Calculated properties

We ran ωB97M-V//ωB97X-D3(BJ) on dissociative ionization of gaseous SiH2Cl into SiH2 + Cl⁺ + 2 e⁻ by electron impact (remark: not checked against measurements) and found that its thermochemical threshold Eth(0 K) is 16.59 eV.
When CCHCHC on Co(0001) is calculated with optB88-vdW//rev-vdW-DF2 (remark: the same calculation in rev-vdW-DF2 missed its lab check), the formation energy ΔEf with respect to gaseous CH4 and H2 is 4.71 eV.
We ran r2SCAN+rVV10 on an unsupported (101) nanosheet comprising 3 cationic layers of t-Hf0.5Zr0.5O2 (P42/nmc) (indexed on a 3.6 × 3.6 × 5.2 Å cell, Hf and Zr in alternate planes, in-plane lattice relaxed, with areas as cut, bare) (remark: this method missed its lab check; the film left that phase as it relaxed, and what it became depends on the search) and found that its percent change in the distance between cation planes 1 and 2 with respect to the bulk (counting inward from each surface and averaging the two) is 2.9 %.
We ran scalar-relativistic LDA on the magnesium–titanium neutral-atom pair in isolation (lowest-lying state found, central collision (b = 0), energy in the centre-of-mass frame) (remark: not checked against measurements) and found that its minimum interatomic separation R_min in a collision at 1000 eV is 0.4183 angstrom and its minimum interatomic separation R_min in a collision at 3000 eV is 0.2633 angstrom.
When the reaction N-SiH2Cl* + NH2 → N-SiHCl* + NH3 (hydrogen abstraction by a radical; following N-H* + SiH2Cl2 → N-SiH2Cl* + HCl; the grafted Si is bonded to one NH of the surface) on β-Si3N4(0001) slab with 6.0 NH2 and 6.0 NH surface sites per nm² (computational cell spanning 1.50 nm^2) is calculated with r2SCAN+rVV10 (remark: not checked against measurements; no other adsorption site was searched), the reactant adsorption energy (negative if bound) is -0.23 eV.
When dissociative electron attachment to gas-phase AsOBr3 yielding O⁻ and AsBr3 is calculated with r2SCAN-D4//ωB97X-D3(BJ) (remark: not checked against measurements), the thermochemical threshold Eth(0 K) is 1.64 eV.
We ran HSE06 on r2SCAN geometries on an In atom (bonded to 6 O; 3.49 Å from the defect) at interstitial H (charge -1; as H on metal; nearest metals In at 1.9 Å, In at 2.0 Å, Ga at 2.6 Å, Ga at 3.1 Å and In at 3.1 Å) in amorphous In-Ga-Zn-O (In:Ga:Zn = 2:2:1) (remark: such values missed their lab check, which had only other elements; a learned potential made the glass; usually not the lowest form at this charge) and found that its ¹¹⁵In NQCC (C_Q) is 225 MHz.
We ran r²SCAN on layered hexagonal AlN co-doped with 16.7 cat% Zn and 16.7 cat% Zr, held flat (unstressed, disorder represented by a single Al32Zn8Zr8N48 quasirandom cell) (remark: not checked against measurements) and found that its a-axis lattice parameter is 3.392 angstrom and its c-axis lattice parameter is 4.374 angstrom.
We ran DFT-LDA on rutile-phase TiO2 with 1 substitutional Sn on the Ti sublattice per 16-formula-unit supercell (stress-free, space group Fmmm, the ideal rutile cell's axes a ≤ b) (remark: not checked against measurements; functionals disagree on whether it's polar; undoped rutile TiO2 comes out much too soft; includes local shifts around the defects) and found that its P_ionic from formal oxidation states is 0.0 μC/cm2.
We ran r2SCAN+rVV10+SOC on substitutional V on the W site next to a vacancy of S in a freestanding 2H-WS2 monolayer (remark: such values missed their lab check) and found that its (0/-) defect level above the top of the valence band is 0.45 eV, its (0/-) defect level below the bottom of the conduction band is 1.26 eV, its (0/-1) charge transition level relative to the vacuum level is -5.28 eV, its (-/2-) defect level above the top of the valence band is 2.37 eV, its (-/2-) defect level below the bottom of the conduction band is -0.66 eV and its (-1/-2) charge transition level relative to the vacuum level is -3.35 eV.
When zirconium at the aluminum position in α-alumina (space group R-3c) (charge +1, atom: Al with 6 O at 1.81 to 2.01 Å, 2.9 Å from the defect) is calculated with PBEsol ΔSCF on r2SCAN geometries (remark: such values missed their lab check, which had only other elements), the Al 2p core-level shift (CLS) referenced to the ideal bulk crystal is 0.47 eV.
When rutile TiO2 with 1 Sc for Ti and 1 interstitial H in 16 formula units (lowest arrangement found, stress-free, space group P1, the ideal rutile cell's axes a ≤ b) is calculated with GGA-PBEsol (remark: not checked against measurements; the rutile cell can't hold a distortion that may lower it; functionals disagree on how polar it is; undoped rutile TiO2 comes out much too soft; includes local shifts around the defects), the mean Ti polar displacement ⟨ua⟩ is 0.019 angstrom, the polar displacement parallel to b averaged over titanium sites is 0.010 angstrom and the polar displacement parallel to c averaged over titanium sites is 0.034 angstrom.
When an O atom (bonded to 4 In; 2.92 Å from the defect) (the higher in shift of 2 such) at an O vacancy holding two H (charge +2; as one H on metal and a hydroxyl; the missing O was bonded to 3 In; nearest metals In at 1.8 Å, In at 2.2 Å, In at 2.3 Å, In at 3.7 Å and In at 3.7 Å) in a-In-Ga-O (cation ratio In:Ga = 3:1) is calculated with r²SCAN (remark: not checked against measurements; a learned potential made the glass; without the cell's charged background, about 0.2 eV higher per unit of positive charge; with the core hole its sign may differ), the initial-state O 1s core-level binding energy shift relative to the O average in the defect-free film is 0.18 eV and the defect-induced initial-state shift in the O 1s binding energy of the same atom is 0.27 eV.
We ran HSE06 on r2SCAN geometries on 4H-SiC (P63mc) with a substitutional Sb concentration of 1.0×10²¹/cm³ (2.08% of C lattice sites) (neutral dopant in a periodic supercell, hexagonal site with 4 Si neighbors, undoped r2SCAN lattice parameters, 3m site symmetry, without SOC) (remark: not checked against measurements; another form is close in energy, and other methods may prefer it) and found that its EF − EC (rigid-band approximation, undoped host at the same electron concentration) is 0.329 eV and its density of states at EF with the host bands unperturbed and EF shifted to give the same electron concentration is 6.5e+21 per eV per cm³.
We ran r2SCAN-D4/SMD//B3LYP-D4 with no outer waters on the aqueous conversion of [TiOF(H2O)4]⁺ (distorted octahedral, singlet) to [TiF(OH)2(H2O)2]⁺ (trigonal bipyramidal, singlet) (balanced by liquid water) (remark: not checked against measurements) and found that its standard Gibbs energy change (ΔG°, 25 °C) is 9.0 kJ mol⁻¹.
We ran r²SCAN on the Σ29 (423)[11-2] symmetric tilt grain boundary in fluorite NiSi2 and found that its shortest Ni–Ni interatomic distance is 2.74 angstrom, its d_min(Ni-Si) is 2.20 angstrom and its shortest Si–Si interatomic distance is 2.31 angstrom.
When one Xe atom in Si4O5N2 glass (lowest-energy site in one cell, centered 2.83 Å from the nearest atom of the pristine glass, shortest contact Xe–O 3.00 Å) is calculated with rev-vdW-DF2 on r2SCAN+rVV10 geometries (remark: not checked against measurements; a learned potential made the glass), the energy of solution from the gas phase (negative if energetically favourable) is 0.48 eV.
When HfO2 in the tetragonal P42/nmc structure with Er replacing 6.25% of the cations, charge-balanced by vacancies on 1.56% of the O sites (lattice-matched to the polar phase's (111) plane under 0% biaxial strain, own minimum-energy orientation, cation disorder from a single Hf30Er2O63 SQS) is calculated with r2SCAN+rVV10 (remark: the tetragonal cell is distorted, and is tetragonal only on average), the Q_Bader(Er), mean is 2.23 e, the Q_Bader(Hf), mean is 2.73 e and the Q_Bader(O), mean is -1.37 e.
When the (111) facet of Al3Sc, Al/Sc-terminated, with adsorbed CO (periodic surface cell of 1.16 square nanometres) is calculated with RPBE//rev-vdW-DF2 (remark: not checked against measurements), the average chemisorption or physisorption energy per adsorbate at 3.4 per nm², negative if bound is -0.79 eV, the average chemisorption or physisorption energy per adsorbate at 5.2 per nm², negative if bound is -0.68 eV, the average chemisorption or physisorption energy per adsorbate at 6.9 per nm², negative if bound is -0.58 eV, the average chemisorption or physisorption energy per adsorbate at 8.6 per nm², negative if bound is -0.47 eV and the average chemisorption or physisorption energy per adsorbate at 10.3 per nm², negative if bound is -0.40 eV.
We ran r²SCAN on a Zn atom (bonded to 4 O; 3.54 Å from the defect) at an O vacancy (charge +2; the missing O was bonded to 2 In and 1 Zn; nearest metals In at 2.0 Å, In at 2.1 Å, Zn at 2.3 Å, Ga at 3.1 Å and Zn at 3.2 Å) in amorphous InGaZnO4 with a low mass density of 5.24 g cm⁻³ (remark: not checked against measurements; a learned potential made the glass; includes a lasting rearrangement of the glass; without the cell's charged background, about 0.2 eV higher per unit of positive charge; with the core hole its sign may differ) and found that its initial-state Zn 1s core-level binding energy shift relative to the Zn average in the defect-free film is -0.07 eV and its defect-induced initial-state shift in the Zn 1s binding energy of the same atom is 0.32 eV.
When an In atom (bonded to 5 O; to 6 O without the defect; 2.12 Å from the defect) at an O vacancy (charge +2; the missing O was bonded to 1 In and 2 Zn; nearest metals In at 2.1 Å, Zn at 2.3 Å, Zn at 3.0 Å, Ga at 3.3 Å and Zn at 3.4 Å) in amorphous In-Ga-Zn-O (In:Ga:Zn = 1:3:6) is calculated with r²SCAN (remark: such values missed their lab check, which had only other elements; a learned potential made the glass), the ¹¹⁵In NQCC (C_Q) is -354 MHz and the quadrupolar asymmetry parameter ηQ is 0.48.
When aqueous [Co(CH4N2S)(H2O)5]²⁺ (octahedral, quartet, ligand bound by 1 S; ligand, in any protonation state: thiourea) is calculated with B3LYP-D4/C-PCM with 12 explicit outer waters (remark: a structure keeps a stray imaginary mode), the average distance from cobalt to the sulfur donor atoms of the ligand is 2.456 angstrom, the average Co–OH₂ bond length is 2.159 angstrom, the H-bond count with outer waters (solute as donor) is 11 and the number of solute–outer water hydrogen bonds with the solute as acceptor is 3.
We ran r2SCAN-D4//ωB97X-D3(BJ) on gaseous Ir(CO)2 (name: dicarbonyliridium) (remark: not checked against measurements; a ground state's spin is unsure; the ion may have a lower form) and found that its adiabatic ionization potential is 8.51 eV.
When BCl3(ads) on bare monoclinic-phase HfO2(001) (0.95 intact molecules per nm²) is calculated with HSE06-D3//r2SCAN+rVV10 (remark: not checked against measurements; the surface is metastable, as it has a lower form; at best metastable, as a reacted form is lower in r2SCAN+rVV10; a bond of the surface opens), the E_ads (negative for stable adsorption) is -3.15 eV.
We ran r2SCAN+rVV10 on a gain peak (mostly the Si-H stretch of SiH bonded to three Si) in the infrared difference spectrum (after less before, reacting groups only, field normal to the surface, 20 cm-1 line width) of the step SiH3CH3(g) → SiH2CH3* + H* (at two bonded surface atoms (bare Si and bare Si)) on otherwise hydrogen-terminated Si(110) surface (slab model with a cell area of 1.3 nm²) (remark: the product may have lower forms) and found that its harmonic frequency is 2141 cm-1.
We ran ωB97M-V//r2SCAN+rVV10 on EtI adsorbed on Si0.5Ge0.5(100)-(2×1), with one H on each dimer atom (coverage 0.82 per nm², intact) (remark: not checked against measurements; one random arrangement of the alloy) and found that its E_ads (negative for stable adsorption) is -0.41 eV.
We ran ωB97M-V/C-PCM//B3LYP-D4 with no outer waters on the reaction of [Mn(H2O)6]²⁺ with C2H4NO2⁻ in water to give [Mn(C2H4NO2)(H2O)4]⁺ and 2 H2O (ligand, in any protonation state: glycinate) (remark: the same calculation in ωB97M-V/SMD missed its lab check) and found that its log10 K_assoc at T = 25 °C is 15.2.
When the gas-phase reaction GeMe4 + NH3 → GeMe3(NH2) + CH4 is calculated with r2SCAN-D4//PBE0-D3(BJ) (remark: not checked against measurements), the reaction enthalpy ΔHr at T = 298 K is -25.7 kJ mol⁻¹.
When interstitial hydrogen near the interface between amorphous Al2O3 and the underlying amorphous In3GaZn2O8 (0.5 Å from interface 1 in a-In3GaZn2O8, bonded to 1 O for q = +1 and to 1 Ga + 1 Zn for q = -1, EF at the VBM of a-In3GaZn2O8, relative to H2 molecules) is calculated with r²SCAN (remark: one site in one model; not checked against measurements), the defect formation energy E_f for q = +1 is -2.44 eV, the defect formation energy E_f for q = 0 is 2.23 eV and the defect formation energy E_f for q = -1 is 3.43 eV.
When F substitutional at the Se site of freestanding single-layer 1T-ZrSe2 is calculated with dielectric-dependent range-separated hybrid r2SCAN (remark: a shallow level, mostly set by the cell's size; depends on the cell's size; such values missed their lab check), the (+/0) defect level above the top of the valence band is 1.33 eV, the (+/0) defect level below the bottom of the conduction band is 0.50 eV and the (+1/0) charge transition level relative to the vacuum level is -5.17 eV.
When an excess oxygen atom in a-Ru37Ta37N26 (in one cell, at the most stable site, with nearby atoms Ta 1.98, Ta 2.03, Ta 2.03, Ru 2.13 Å away) is calculated with r²SCAN (remark: a learned potential made the glass), the atoms-in-molecules (AIM) net charge on the O atom is -1.24 e, the approximate partial molar volume of oxygen (per atom) is 8.1 Å3 and the largest shift in a host atom's position (one nitrogen atom) is 0.42 angstrom.
We ran r2SCAN ΔSCF on HSE06 geometries on a Si atom (bonded to 3 O at 1.64 to 1.65 Å and 1 Si at 2.42 Å; 1.5 Å from the defect's centre; 1.3 Å into the amorphous SiO2 from the interface) at an O vacancy (charge 0; 2.6 Å into the amorphous SiO2 from the interface) in a stack of SiO2 on Si(001) under 1.5% biaxial tension (remark: atoms' shifts narrowly missed their lab check; one small model of the interface; the frozen core made Si's shifts 12% too large in test molecules) and found that its EB(Si 2p, with defect) − EB(Si 2p, same atom without defect) is -0.69 eV.